Simulation summary

We ran HSE06-D3(BJ)//r2SCAN+rVV10 on the reaction O-H* + HfCp(NMe2)3 → O-Hf(C5H5)(NMe2)2* + HNMe2 (HfCp(NMe2)3 = (cyclopentadienyl)tris(dimethylamido)hafnium) at a full inhibitor layer of benzotriazole (bound by benzotriazole + OH* → C6H4N3* + H2O; 2.1 per nm²), less one molecule per cell, on amorphous SiO2 surface bearing 4.1 OH groups per nm² (supercell area of 1.45 nm²) (remark: not checked against measurements; from a constrained structure, not a true saddle; one patch of a glass that a learned potential made; the reference layer relaxed to a lower form; the slab has a lower form) and found that its transition-state energy (relative to the separated reactants) is -1.02 eV and its shift of the transition-state energy by the inhibitor (inhibited less uninhibited surface, each at its best site) is 0.65 eV.
We ran r2SCAN+rVV10 on the reaction [C5H7O2]* + Mo(C6H6)2 → [C5H7O2]Mo(C6H6)* + C6H6 at a full inhibitor layer of acetylacetone (enol) (bound by Hacac + NH2* → C5H7O2* + NH3; 3.4 per nm²), less one molecule per cell, on a-Si3N4 with 4.3 NH2/nm² and 4.3 NH/nm² (supercell area of 1.16 nm²) (remark: not checked against measurements; a structure isn't fully relaxed; from a constrained structure, not a true saddle; its edge-sharing tetrahedra may be unusually reactive; one patch of a glass that a learned potential made; the slab has a lower form) and found that its transition-state energy (relative to the separated reactants) is 0.58 eV.
When the reaction [C4H7O]* + HfI4 → I* + [C4H7O]HfI3* at a full inhibitor layer of butanal (bound by butanal → C4H7O* + ½ H2; 3.8 per nm²) on bare Ru(0001) (1.57 nm² cell) is calculated with r2SCAN+rVV10 (remark: not checked against measurements; from a constrained structure, not a true saddle; the top may be a constrained point on the way into the layer), the transition-state energy (relative to the separated reactants) is -0.35 eV.